{"compound": "wurtzite aluminium arsenide", "space_group": "P63mc", "system": "P_As defect, 1/24 substitution", "method": "r2SCAN+D4", "remark": "doubtful: it includes the strain energy of another functional's geometry", "substitution energy [eV]": -0.21}
{"compound": "Al4N3P", "space_group": "P3m1", "system": "Ge substituting for P, 1 in 4", "method": "PBE+D3", "remark": "doubtful: it includes the strain energy of another functional's geometry", "substitution energy [eV]": 1.42}
{"compound": "Hf2TiN3", "space_group": "C2/m", "system": "O_N defect (site 2 of 2), 1/15 substitution", "method": "DFT-LDA", "remark": "doubtful: it includes the strain energy of another functional's geometry", "substitution energy [eV]": -0.94}
{"compound": "Ba5Sn3", "space_group": "Fmmm", "system": "As_Sn defect (8-fold site), 1/12 substitution", "method": "r²SCAN", "remark": "doubtful: it includes the strain energy of another functional's geometry", "substitution energy [eV]": -0.75}
{"compound": "HgBa2CuO4", "space_group": "P4/mmm", "system": "La_Ba defect, 1/8 substitution", "method": "GGA-PBEsol", "remark": "doubtful", "substitution energy [eV]": -1.91}
{"compound": "MgCu3S2Se2", "space_group": "P3m1", "system": "Ga substituting for Mg, 1 in 4", "method": "GGA-PBE", "remark": "doubtful: it includes the strain energy of another functional's geometry", "substitution energy [eV]": 0.48}
{"compound": "In2Ga2AlAs5", "space_group": "Cm", "system": "Pb substituting for In (site 1 of 2), 1 in 6", "method": "PBE+D3(BJ)", "remark": "doubtful: it includes the strain energy of another functional's geometry", "substitution energy [eV]": 1.21}
{"compound": "ordered Mg0.8Cd0.2O", "space_group": "I4/m", "system": "B_Cd defect, 1/4 substitution", "method": "GGA-PBE", "substitution energy [eV]": 0.10}
{"compound": "ordered HgSe0.5Te0.5", "space_group": "R3m", "system": "Cu_Hg defect (next to 3 Se and 1 Te), 1/14 substitution", "method": "PBE+D3", "remark": "doubtful: it includes the strain energy of another functional's geometry", "substitution energy [eV]": 0.37}
{"compound": "rocksalt scandium(III) nitride", "system": "Si_N defect, 1/16 substitution", "method": "DFT-LDA", "remark": "doubtful: it includes the strain energy of another functional's geometry", "substitution energy [eV]": 7.74}
{"compound": "ordered Sn0.25Ge0.75", "space_group": "P3m1", "system": "P_Ge defect (next to 1 Ge and 3 Sn), 1/27 substitution", "method": "GGA-PBEsol", "substitution energy [eV]": 0.07}
{"compound": "zincblende indium mononitride", "system": "Ge_In defect, 1/16 substitution", "method": "GGA-PBEsol", "remark": "doubtful", "substitution energy [eV]": -0.55}
{"compound": "Pb2TiSnO6", "space_group": "P4mm", "system": "In_Sn defect, 1/4 substitution", "method": "PET-OMat-S (machine-learned potential)", "substitution energy [eV]": 0.66}
{"compound": "TaSiC2", "space_group": "P3m1", "system": "P_C defect (site 5 of 6), 1/18 substitution", "method": "PET-OMat-S (machine-learned potential)", "substitution energy [eV]": 0.09}
{"compound": "TiMoS2Se2", "space_group": "P3m1", "system": "Cl_S defect (next to 3 Mo), 1/8 substitution", "method": "rVV10", "substitution energy [eV]": 0.44}
{"compound": "Zn3S2Se", "space_group": "P21", "system": "P_S defect (site 1 of 2), 1/8 substitution", "method": "PET-OMat-S (machine-learned potential)", "substitution energy [eV]": 1.92}
{"compound": "ordered CdS0.25Se0.75", "space_group": "P3m1", "system": "Bi_Se defect (site 2 of 3), 1/12 substitution", "method": "PBE+D3(BJ)", "remark": "doubtful: it includes the strain energy of another functional's geometry", "substitution energy [eV]": 2.46}
{"compound": "ordered Mg0.5Zn0.5O", "space_group": "Cm", "system": "Ga_Zn defect, -1.5% biaxial strain in the (10-10) plane (cubic {211}), 1 in 9 substituted", "method": "GGA-PBEsol", "substitution energy [eV]": -0.06}
{"compound": "CuZn2GaS4", "space_group": "I-42m", "system": "Al_Ga defect, 1/4 substitution", "method": "WC", "remark": "doubtful: it includes the strain energy of another functional's geometry", "substitution energy [eV]": -0.95}
{"compound": "SrAl4", "space_group": "I4/mmm", "system": "Ca substituting for Sr, 1 in 5", "method": "GGA-PBE", "substitution energy [eV]": 0.21}
{"compound": "ordered MoS1.75Se0.25", "space_group": "Pm", "system": "Bi_Mo defect (site 3 of 4), 1/8 substitution", "method": "PBE+D3(BJ)", "substitution energy [eV]": 6.06}
{"compound": "diplatinum silicide", "space_group": "Fmmm", "system": "Ni_Pt defect, doped at 1 in 16, biaxially strained by +1.2% in the (110) plane", "method": "SevenNet-0 (machine-learned potential)", "substitution energy [eV]": 0.29}
{"compound": "InGa5N6", "space_group": "R3", "system": "P_N defect (site 2 of 4), 1/12 substitution", "method": "SevenNet-l3i5+D3(BJ) (machine-learned potential)", "substitution energy [eV]": 1.59}
{"compound": "MgCdSn2O6", "space_group": "R3", "system": "Ga_Sn defect (site 1 of 2), 1/8 substitution", "method": "GGA-PBEsol", "substitution energy [eV]": 1.64}